Within r2SCAN, In-site Ge (Ge_In) (8-fold site) in monoclinic Sr3Mg2In9 (space group C2/m, monoclinic) (substituted fraction x = 1/18) is found to have a substitution energy of 0.51 eV.